Computed values

Crystal & System & Method & Remark & Result \\
\hline
clean AlN(10-10) surface & Cl atom (in ClMoO2; bonded to Mo) of the adsorbed product of the step MoO2Cl2 → MoO2Cl* + Cl*, surface coverage 1.08 nm⁻² & r²SCAN ΔSCF on r²SCAN+rVV10 geometries & its lab check passed, but had no case like this; the product may have lower forms & EB(Cl 2p3/2) (adsorbate-free surface E_vac = 0, calibrated to one experimental line) 203.66 eV \\
uncovered (111) face of CoSi2 with a terminal silicon–cobalt–silicon trilayer & Cl atom (bonded to Si and Co of the surface) of reacted TaCl5 (split into Cl3Ta (on Co and Si), Cl (on Si) and Cl (on Co and Si)), surface coverage 0.91 nm⁻² & PBEsol ΔSCF on r²SCAN+rVV10 geometries & its lab check passed, but had no case like this; other products may be lower & Cl 2p3/2 XPS peak position on a Fermi-referenced binding-energy scale calibrated with one measured line 198.80 eV \\
bare Ru(0001) & Cl atom (in Cl3W; bonded to W, and to Ru of the surface; one of 2 alike) of reacted WCl5 (split into Cl3W (on Ru) and 2 × Cl (on Ru)), coverage 0.99 per nm² & RPBE ΔSCF on r²SCAN+rVV10 geometries & its lab check passed, but had no case like this; other products may be lower & Cl 2p3/2 XPS peak position on a Fermi-referenced binding-energy scale calibrated with one measured line 198.69 eV \\
Si0.5Ge0.5(100)-(2×1):H with one H per dimer atom & Cl atom (bonded to Si of the surface) of reacted GeCl4 (split into Cl3Ge (on Ge) and Cl (on Si)), surface coverage 0.82 nm⁻² & HSE06 ΔSCF on r²SCAN+rVV10 geometries & its lab check passed, but had no case like this; one random arrangement of the alloy; other products may be lower & EB(Cl 2p3/2) (adsorbate-free surface E_vac = 0, calibrated to one experimental line) 203.79 eV \\
bare Ir(111) & Cl atom (in Cl3MoO; bonded to Mo, and to Ir of the surface; Cl-Mo 2.38 Å, Cl-surface Ir 2.42 Å) of reacted MoOCl4 (split into Cl3MoO (on Ir) and Cl (on Ir)), coverage 0.98 per nm² & RPBE ΔSCF on r²SCAN+rVV10 geometries & its lab check passed, but had no case like this; other products may be lower & Cl 2p3/2 XPS peak position on a Fermi-referenced binding-energy scale calibrated with one measured line 198.66 eV \\
pristine Co(0001) & Cl atom (bonded to Mo) of intact adsorbed MoO2Cl2, surface coverage 1.19 nm⁻² & r²SCAN ΔSCF on r²SCAN+rVV10 geometries & its lab check passed, but had no case like this; partly dissociated, with a bond stretched by over 18%; at best metastable, as a reacted form is lower & Cl 2p3/2 XPS peak position on a Fermi-referenced binding-energy scale calibrated with one measured line 197.90 eV \\
clean NiAl(110) surface & Cl atom (in Cl3Si; bonded to Si, and to Al of the surface) of reacted SiCl4 (split into Cl3Si (on Al and Ni) and Cl (on Al and Ni)), surface coverage 1.08 nm⁻² & PBEsol ΔSCF on r²SCAN+rVV10 geometries & its lab check passed, but had no case like this; other products may be lower & Cl 2p3/2 XPS peak position on a Fermi-referenced binding-energy scale calibrated with one measured line 199.20 eV \\
clean (-111)-oriented monoclinic ZrO2 surface & Cl atom (in Cl4Si2; bonded to Si, and to Zr of the surface) of reacted Si2Cl6 (split into Cl4Si2 (on O and Zr) and 2 × Cl (on Zr)), surface coverage 0.75 nm⁻² & r²SCAN ΔSCF on r²SCAN+rVV10 geometries & its lab check passed, but had no case like this; other products may be lower & EB(Cl 2p3/2) (adsorbate-free surface E_vac = 0, calibrated to one experimental line) 205.60 eV \\
hydroxylated α-cristobalite SiO2(101) (single silanols, 4.9 OH/nm²) & Cl atom (in Cl3H2MoO2; bonded to Mo; one of 3 alike) of the adsorbed product of the step O-MoOCl3* + H2O → O-MoCl3(OH)2* (earlier: MoOCl4 binds at O-H and loses Cl as HCl), surface coverage 0.61 nm⁻² & PBEsol ΔSCF on r²SCAN+rVV10 geometries & its lab check passed, but had no case like this; the product may have lower forms & EB(Cl 2p3/2) (adsorbate-free surface E_vac = 0, calibrated to one experimental line) 204.73 eV \\
a-Si3N4 with 4.3 NH2/nm² and 4.3 NH/nm² & Cl atom (bonded to Si; Cl-Si 2.04 Å; one of 4 alike) of intact adsorbed Si2Cl6, surface coverage 0.86 nm⁻² & r²SCAN ΔSCF on r²SCAN+rVV10 geometries & its lab check passed, but had no case like this; one small patch, and a learned potential made the glass; the surface is metastable, as it has a lower form & EB(Cl 2p3/2) (adsorbate-free surface E_vac = 0, calibrated to one experimental line) 203.82 eV \\
bare NiSi(010), in the setting Pnma, whose b is the shortest axis & Cl atom (bonded to Si of the surface; one of 2 alike) of reacted SOCl2 (split into OS (on Ni and Si) and 2 × Cl (on Si)), coverage 0.89 per nm² & RPBE ΔSCF on r²SCAN+rVV10 geometries & its lab check passed, but had no case like this; the thin slab distorts; the surface is metastable, as it has a lower form; other products may be lower & Cl 2p3/2 XPS peak position on a Fermi-referenced binding-energy scale calibrated with one measured line 198.44 eV \\
clean RuAl(110) surface & Cl atom (bonded to Mo) of intact adsorbed MoOCl4, surface coverage 1.00 nm⁻² & RPBE ΔSCF on r²SCAN+rVV10 geometries & its lab check passed, but had no case like this; at best metastable, as a reacted form is lower; a charge-transfer final state, so the main line may lie higher & Cl 2p3/2 XPS peak position on a Fermi-referenced binding-energy scale calibrated with one measured line 197.81 eV \\
amorphous HfO2 with 6.7 OH per nm² & Cl atom (in ClOS; bonded to S; accepting an H bond from O) of reacted SOCl2 (split into ClO2S (with O from the slab, on Hf) and Cl (on Hf)), coverage 0.84 per nm² & r²SCAN ΔSCF on r²SCAN+rVV10 geometries & its lab check passed, but had no case like this; one small patch, and a learned potential made the glass; other products may be lower & EB(Cl 2p3/2) (adsorbate-free surface E_vac = 0, calibrated to one experimental line) 202.84 eV \\
clean GaN(10-10) surface & Cl atom (in C2H6ClSi; bonded to Si, and to Ga of the surface) of reacted SiMe3Cl (split into C2H6ClSi (on Ga and N) and CH3 (on Ga)), surface coverage 1.01 nm⁻² & HSE06 ΔSCF on r²SCAN+rVV10 geometries & its lab check passed, but had no case like this; other products may be lower & EB(Cl 2p3/2) (adsorbate-free surface E_vac = 0, calibrated to one experimental line) 205.22 eV \\
pristine Cu(111) & Cl atom (bonded to Zn, and to Cu of the surface; one of 2 alike) of intact adsorbed ZnCl2, surface coverage 1.14 nm⁻² & r²SCAN ΔSCF on r²SCAN+rVV10 geometries & its lab check passed, but had no case like this; at best metastable, as a reacted form is lower & Cl 2p3/2 XPS peak position on a Fermi-referenced binding-energy scale calibrated with one measured line 197.97 eV \\
pristine Rh(111) & Cl atom (bonded to Si, and to Rh of the surface) of intact adsorbed SiCl2, surface coverage 1.01 nm⁻² & PBEsol ΔSCF on r²SCAN+rVV10 geometries & its lab check passed, but had no case like this; at best metastable, as a reacted form is lower & Cl 2p3/2 XPS peak position on a Fermi-referenced binding-energy scale calibrated with one measured line 198.75 eV \\
gaseous phosphorus trichloride (PCl3) & Cl atom (bonded to P; one of 3 alike), free gas-phase molecule & PBEsol ΔSCF on r²SCAN+rVV10 geometries & - & Cl 2p3/2 BE (vs. E_vac, one-point calibration to experiment) 206.38 eV; chemical shift ΔEb of the chlorine 2p3/2 binding energy relative to chlorine bonded to hydrogen in HCl vapour -1.01 eV \\
bare Si(100) p(2×2) surface with tilted dimers & Cl atom (bonded to Si of the surface; one of 2 alike) of reacted SnCl4 (split into Cl2Sn (on Si) and 2 × Cl (on Si)), surface coverage 0.85 nm⁻² & PBEsol ΔSCF on r²SCAN+rVV10 geometries & its lab check passed, but had no case like this; other products may be lower & EB(Cl 2p3/2) (adsorbate-free surface E_vac = 0, calibrated to one experimental line) 204.06 eV \\
hydroxylated (0001) surface of α-Al2O3 with a bridging OH density of 15.3 nm⁻² & Cl atom (in Cl2P; bonded to P; accepting an H bond from O; one of 2 alike) of reacted PCl3 (split into Cl2P (on O) and HCl (with H from the slab, with no bond to the surface)), surface coverage 0.73 nm⁻² & HSE06 ΔSCF on r²SCAN+rVV10 geometries & its lab check passed, but had no case like this; other products may be lower & EB(Cl 2p3/2) (adsorbate-free surface E_vac = 0, calibrated to one experimental line) 203.56 eV \\
gaseous niobium pentachloride (NbCl5) & Cl atom (bonded to Nb; Cl-Nb 2.27 Å; one of 3 alike), free gas-phase molecule & HSE06 ΔSCF on r²SCAN+rVV10 geometries & its lab check passed, but lacked some of these elements & Cl 2p3/2 BE (vs. E_vac, one-point calibration to experiment) 206.14 eV; chemical shift ΔEb of the chlorine 2p3/2 binding energy relative to chlorine bonded to hydrogen in HCl vapour -1.25 eV \\
O/TiN(111) (1 ML in bulk-continuation N sites, 1/3 of the O present as OH) & Cl atom (bonded to Mo; one of 2 alike) of intact adsorbed MoOCl4, surface coverage 1.08 nm⁻² & RPBE ΔSCF on r²SCAN+rVV10 geometries & its lab check passed, but had no case like this; an idealized termination; a bond of the surface opens; a charge-transfer final state, so the main line may lie higher & Cl 2p3/2 XPS peak position on a Fermi-referenced binding-energy scale calibrated with one measured line 198.14 eV \\
gaseous aluminium trichloride (AlCl3) & Cl atom (bonded to Al; one of 3 alike), free gas-phase molecule & RPBE ΔSCF on r²SCAN+rVV10 geometries & its lab check passed, but lacked some of these elements & Cl 2p3/2 BE (vs. E_vac, one-point calibration to experiment) 206.34 eV; chemical shift ΔEb of the chlorine 2p3/2 binding energy relative to chlorine bonded to hydrogen in HCl vapour -1.05 eV \\
pristine Mo(110) & Cl atom (bonded to Si, and to Mo of the surface; one of 3 alike) of intact adsorbed SiHCl3, surface coverage 0.89 nm⁻² & RPBE ΔSCF on r²SCAN+rVV10 geometries & its lab check passed, but had no case like this; at best metastable, as a reacted form is lower & Cl 2p3/2 XPS peak position on a Fermi-referenced binding-energy scale calibrated with one measured line 200.83 eV \\
amorphous InGaZnO4 with 6.9 OH groups/nm² & Cl atom (bonded to Zn, and to Zn of the surface) of intact adsorbed ZnCl2, surface coverage 0.86 nm⁻² & HSE06 ΔSCF on r²SCAN+rVV10 geometries & its lab check passed, but had no case like this; one small patch, and a learned potential made the glass; the surface is metastable, as it has a lower form; a bond of the surface opens & EB(Cl 2p3/2) (adsorbate-free surface E_vac = 0, calibrated to one experimental line) 203.98 eV \\